m-ZrO₂, (La_Zr + V_O) complex, charge +2, spin 1/2, on the O site with 3 Zr at a mean 2.09 Å, about C1 symmetry, nucleus: Zr with 7 O at 2.07 to 2.22 Å, 4.37 Å from the atom with the most spin
functional: PBEsol on HSE06 geometries
remark: the isotropic part is numerically unsure by about 3 MHz; the isotropic part lacks core polarization
⁹¹Zr Fermi contact term A_iso: -3.70 MHz